Computed values

With ωB97X-D3(BJ), we obtain for the saddle point for the gas-phase GeCl4 + SiH(CH3)3 → GeHCl3 + SiCl(CH3)3 ligand-exchange reaction (singlet path) a length of the breaking Ge–Cl bond of 2.42 Å, a MBO of the breaking Ge–Cl bond of 0.58, a length of the breaking Si–H bond of 1.76 Å, a MBO of the breaking Si–H bond of 0.34, a distance between the Ge and H atoms of the bond being made of 1.60 Å and a Mayer bond order of the incipient Ge···H bond of 0.55. Calculations on gaseous GeCl(NH2)3⁺ (doublet, cation of: triaminochlorogermane) with ωB97X-D3(BJ) yield a r(Ge-Cl) of 2.089 Å, a minimum Ge–N distance between central atom and ligand of 1.778 Å, a longest Ge(center)–N(ligand) distance of 1.846 Å, a smallest ∠(Cl–Ge–N) of 108 deg, a maximum Cl–Ge–N valence angle of 125 deg and a smallest ∠(N–Ge–N) of 89 deg. With ωB97X-D3(BJ), we obtain for gaseous GeCl(NMe2) (name: chloro(dimethylamido)germanium) a r(Ge-Cl) of 2.208 Å, a r(Ge-N) of 1.813 Å and a Cl–Ge–N angle of 100 deg. With ωB97X-D3(BJ), we obtain for gaseous GeCl2(OEt)⁻ (singlet, anion of: dichloro(ethoxo)germanium) a centre-to-ligand Ge–Cl distance of 2.335 Å, a r(Ge-O) of 1.826 Å, a Cl–Ge–Cl angle of 96 deg and a Cl–Ge–O angle of 97 deg. With ωB97X-D3(BJ), we obtain for GeCl4 + HI → GeCl3I + HCl (gas-phase protonolysis) a bond length r(Ge–Cl) (reactant 1, reacting bond) of 2.11 Å, a Mayer bond order of the reacting Ge-Cl bond in the first reactant of 1.12, a first reactant's Hirshfeld charge on germanium of 0.42 e, a H–I interatomic distance for the bond undergoing reaction in the second reactant of 1.61 Å and a Mayer bond order of the reacting H-I bond in the second reactant of 0.99. With PBE0-D3(BJ), we obtain for gaseous GeCl2(CO) a Ge-Cl bond length (central atom to ligand) of 2.207 Å, a Ge-C bond length (central atom to ligand) of 2.658 Å, an IAO atomic charge at the Ge centre of 0.57 e and a Bader charge of the central Ge atom of 1.15 e. Calculations on the metathesis reaction GeCl4 + SiH2Cl2 → GeHCl3 + SiHCl3 in the gas phase with ωB97X-D3(BJ) yield a bond length r(Ge–Cl) (reactant 1, reacting bond) of 2.11 Å, a Mayer bond order of the reacting Ge-Cl bond in the first reactant of 1.12, a first reactant's Hirshfeld charge on germanium of 0.42 e, a Si–H interatomic distance for the bond undergoing reaction in the second reactant of 1.47 Å, a Mayer bond order of the reacting Si-H bond in the second reactant of 0.94 and a q(Si) (Hirshfeld, second reactant) of 0.35 e.